DFT results

Gd2BiO2 (I4/mmm), +1% uniaxial strain along [001]; DFT-PBEsol (remark: without LO-TO splitting); ω_max(Γ) 506 cm⁻¹
Hf4PbGe (I422); DFT-PBEsol (remark: without LO-TO splitting); ω_max(Γ) 245 cm⁻¹
LaAg₄Ga₂ (I4/mmm); DFT-PBEsol (remark: without LO-TO splitting); ω_max(Γ) 203 cm⁻¹
Ag₃CuIn₂ (Pm), +0.75% shear strain between [001] and [010]; DFT-r2SCAN (remark: without LO-TO splitting); ω_max(Γ) 173 cm⁻¹
MgCd2BeS4 (Pm); SevenNet-0 (machine-learned potential) (remark: without LO-TO splitting); ω_max(Γ) 474 cm⁻¹
AlTaW4 (Cmmm); EAM (force field) (remark: without LO-TO splitting); ω_max(Γ) 291 cm⁻¹
GaAlP2 (Cm); DFT-r2SCAN (remark: without LO-TO splitting); ω_max(Γ) 440 cm⁻¹
Ag₃PO₄ (I-42m); SevenNet-0 (machine-learned potential) (remark: without LO-TO splitting); ω_max(Γ) 879 cm⁻¹